Simulation summary

La8AsSe4S3 in R-3m was studied in LDA, where its density of states within about 0.4 eV of the Fermi level equals 0.539 states/eV per atom.

A manganese dopant on a vanadium site (Mn_{V}) in MoVTa2C2 in P3m1 (1 out of 4) was studied in N12 (remark: doubtful: the average over energy may be far from the value at the Fermi level itself, and can even change the other way), where its density of states within about 0.4 eV of the Fermi level equals 0.480 states/eV per atom.

Within r2SCAN+SOC, neutral antisite zinc on the silver sublattice (ZnAg) in Zn2AgMg in I-4m2 (32 atoms per supercell) is found to have a density of states within about 0.4 eV of the Fermi level of 0.254 states/eV per atom.

IrThSi3 in I4mm (biaxially strained by -2% in the ordered crystal's own (001) plane) was studied in PBEsol, where its density of states within about 0.4 eV of the Fermi level equals 0.398 states/eV per atom.

GaPd2Sr in R-3m was studied in r2SCAN+D3(BJ)-ATM, where its density of states within about 0.4 eV of the Fermi level equals 0.385 states/eV per atom.

Within PBEsol, SnInPd4Mn2 in R-3m is found to have a density of states within about 0.4 eV of the Fermi level of 0.480 states/eV per atom, a spin polarisation near the Fermi level of -22.33 % and a largest spin moment on one atom of 3.958 μB.

Within HSE06, Nb substituting for Sc in Sc2Zn3In3 in Pmmm (1 in 8) is found to have a density of states within about 0.4 eV of the Fermi level of 0.337 states/eV per atom.

Within PBEsol, a neutral H interstitial in LaScGa2 in Fm-3m (32-atom cell) is found to have a density of states within about 0.4 eV of the Fermi level of 0.546 states/eV per atom.